crystal  space group  system  functional  remark  vF (Fermi-surface average) [×10⁵ m/s]
YBi2Cu2O4Se2  I4/mmm  r2SCAN structure  hybrid DFT (HSE06)  -  4.62
TlMgY  P-62m, No. 189  structure optimized with r2SCAN  DFT (r2SCAN)  -  4.74
Al3Y2Si2  C2/m, No. 12  crystal structure from r²SCAN, cell edges b, c, a in order of increasing length  hybrid DFT (HSE06)  -  8.22
LaPdSn  P-62m  r2SCAN structure  r²SCAN + spin-orbit coupling  -  4.11
CeMg2Si2-type Pd2BaAs2  -  structure optimized with r2SCAN  DFT (PBEsol)  -  7.52
Ni2SrAs2  I4/mmm, No. 139  structure optimized with r2SCAN  LAK  -  4.93
Ca6Ag16N  Im-3m  r2SCAN structure  DFT (PBEsol)  -  5.32
Al2RhLi  Fm-3m, No. 225  structure optimized with r2SCAN  LAK  -  9.25
PdSe  P42/m  r2SCAN structure  r²SCAN + spin-orbit coupling  its Fermi surface is small, so slight doping could change this greatly; it has a gap, or nearly one, in some functional, so may be no metal  2.46
ThCr2Si2-type Ru2BaAs2  I4/mmm, No. 139  structure optimized with r2SCAN  DFT (r2SCAN)  -  4.87
Sn2Li7  Cmmm, No. 65  r²SCAN geometry, c < a < b setting  DFT (PBEsol)  -  5.67
CaAu  Cmcm  r2SCAN structure, axes a < c < b  r²SCAN + spin-orbit coupling  -  6.30
BiPd  P6_3/mmc, No. 194  structure optimized with r2SCAN  DFT (r2SCAN)  -  10.6
Li5Tl2  R-3m  r2SCAN structure  r²SCAN + spin-orbit coupling  -  7.94
Ni2BaSi2  Cmcm, No. 63  geometry optimized at the r²SCAN level, axis convention b < a < c  DFT (PBEsol)  -  4.86
C14 Laves phase Na2Cs  P6_3/mmc, No. 194  structure optimized with r2SCAN  LAK  -  5.73
Pb2Pt  I4/mcm, No. 140  structure optimized with r2SCAN  DFT (r2SCAN)  -  7.90
RhSe2  Pnma, No. 62  crystal structure from r²SCAN, cell edges b, c, a in order of increasing length  DFT (PBEsol)  it has a gap, or nearly one, in some functional, so may be no metal  2.23
CaMo6S8  R-3  r2SCAN structure  LAK  -  1.61
InRhLu  Pnma, No. 62  geometry optimized at the r²SCAN level, axis convention b < a < c  r²SCAN + spin-orbit coupling  -  5.31
Au3Rb2  Immm, No. 71  r2SCAN-optimized geometry with lattice parameters a < b < c  hybrid DFT (HSE06)  -  11.0
Pd2YO4  I4_1/a, No. 88  structure optimized with r2SCAN  DFT (PBEsol)  -  3.31
La2MgCu2  P4/mbm  r2SCAN structure  DFT (PBEsol)  -  3.52
IrTaTe4  Pmn2_1, No. 31  r2SCAN-optimized geometry with lattice parameters a < b < c  hybrid DFT (HSE06)  without dispersion, so weakly bound layers or chains may lie too far apart; its Fermi surface is small, so slight doping could change this greatly; this method found a gap on its coarse mesh, which may be false  3.39
LaRuGe  P4/nmm  r2SCAN structure  hybrid DFT (HSE06)  -  4.00
fluorite-type ScH2  Fm-3m, No. 225  structure optimized with r2SCAN  hybrid DFT (HSE06)  -  7.52
Rb5Cd2Tl11  Amm2  r2SCAN structure, axes a < c < b  r²SCAN + spin-orbit coupling  -  4.09
C15b Be5Au  -  structure optimized with r2SCAN  DFT (r2SCAN)  -  9.26
CrB-type AlHf  Cmcm, No. 63  DFT-r2SCAN optimised structure, a0 < c0 < b0  hybrid DFT (HSE06)  -  7.03
GaIr5Mg2B2  P4/mbm, No. 127  structure optimized with r2SCAN  DFT (r2SCAN)  -  7.29
Chevrel-phase Mo6AgSe8  -  structure optimized with r2SCAN  DFT (r2SCAN)  -  1.64
CuScGe  P-62m, No. 189  structure optimized with r2SCAN  LAK  -  4.11